DFT results

An unsupported (100) film with a thickness of 0.67 nm, made of tetragonal niobium phosphide (space group I4_1md, tetragonal) (4 atomic planes, ordered array of 2.6 H adatoms per nm² on the upper surface) was studied in r2SCAN, where its relaxed d_1,2 (top layer = 1) equals 1.555 Å, its relaxed d_2,3 (top layer = 1) equals 1.742 Å and its relaxed d_3,4 (top layer = 1) equals 1.552 Å. Within r2SCAN, an unsupported (110) film with a thickness of 1.13 nm, made of tetragonal molybdenum disilicide (space group I4/mmm, tetragonal) (5 atomic planes, ordered array of 5.6 Cl adatoms per nm² on the upper surface) is found to have a relaxed d_1,2 (top layer = 1) of 2.237 Å, a relaxed d_2,3 (top layer = 1) of 2.274 Å and a relaxed d_3,4 (top layer = 1) of 2.270 Å. Within r2SCAN, an unsupported (11-20) film with a thickness of 3.06 nm, made of hexagonal tungsten carbide (space group P-6m2, hexagonal) (thickness of 21 atomic planes) (remark: magnetic here, unlike the bulk, perhaps spuriously) is found to have a relaxed d_1,2 (top layer = 1) of 1.319 Å, a relaxed d_2,3 (top layer = 1) of 1.473 Å and a relaxed d_3,4 (top layer = 1) of 1.451 Å. Within r2SCAN, an unsupported (111) film with a thickness of 0.76 nm, made of cubic osmium monosilicide (space group Pm-3m, cubic) (9 atomic planes thick, silicon outermost on each side) is found to have a relaxed d_1,2 (top layer = 1) of 0.849 Å, a relaxed d_2,3 (top layer = 1) of 0.643 Å and a relaxed d_3,4 (top layer = 1) of 1.002 Å. A free-standing 1.1 nm thick (100) film of CuAl2 (space group I4/mcm) (11 atomic layers, both faces Al-terminated and cut 1.09 Å above the next Al layer, with 3.5 F atoms/nm² adsorbed in an ordered layer on the top face) was studied in r2SCAN (remark: partly reconstructed from the ideal cut), where its relaxed d_1,2 (top layer = 1) equals 0.968 Å, its relaxed d_2,3 (top layer = 1) equals 0.766 Å and its relaxed d_3,4 (top layer = 1) equals 1.101 Å. Within r2SCAN, an unsupported (001) film with a thickness of 1.1 nm, made of orthorhombic zirconium disilicide (space group Cmcm, orthorhombic) (thickness of 6 atomic planes) is found to have a relaxed d_1,2 (top layer = 1) of 1.769 Å, a relaxed d_2,3 (top layer = 1) of 1.887 Å and a relaxed d_3,4 (top layer = 1) of 1.824 Å. Within r2SCAN, a free-standing 1.28 nm thick (100) film of NiSi (space group Pnma) (20 atomic layers, both faces Si-terminated and cut 0.87 Å above the next Ni layer, with 5.4 O atoms/nm² adsorbed in an ordered layer on the top face) is found to have a relaxed d_1,2 (top layer = 1) of 0.981 Å, a relaxed d_2,3 (top layer = 1) of 0.052 Å and a relaxed d_3,4 (top layer = 1) of 0.873 Å. Within r2SCAN, an unsupported (11-20) film with a thickness of 1.13 nm, made of hexagonal molybdenum phosphide (space group P-6m2, hexagonal) (7 atomic planes, ordered array of 5.6 Cl adatoms per nm² on the upper surface) (remark: magnetic here, unlike the bulk, perhaps spuriously) is found to have a relaxed d_1,2 (top layer = 1) of 1.621 Å, a relaxed d_2,3 (top layer = 1) of 1.591 Å and a relaxed d_3,4 (top layer = 1) of 1.629 Å.